Simulation summary

crystal, symmetry, system, functional, remark, E_surf [J/m²]
Ba2CaAg2S4, C2/m, "(010) surface, 6.1 Å film", r2SCAN+SOC, doubtful: it includes the strain energy of another functional's geometry, 0.95